Calculated properties

Within DFT-r2SCAN, the Si_Ga–H_i pair in monoclinic gallium sesquioxide is found to have a binding energy (positive if they attract) (Si_Ga(+1) + H_i(+1) → Si_Ga–H_i(+2)) of -0.30 eV.
The O_N–V_B pair in zinc-blende boron nitride was studied in DFT-r2SCAN (remark: v_B(-3) may not be converged), where its binding energy (positive if they attract) (O_N(+1) + v_B(-3) → O_N–v_B(-2)) equals 4.02 eV.